r2SCAN meta-GGA predicts that ruthenium osmium oxide (RuOs$_{3}$O$_{8}$) (Immm) has a highest magnetic moment on any atom of 0.42 μ_B, a magnetic polarization J of 0.01 T and a Fermi-level spin polarization magnitude of 4 %.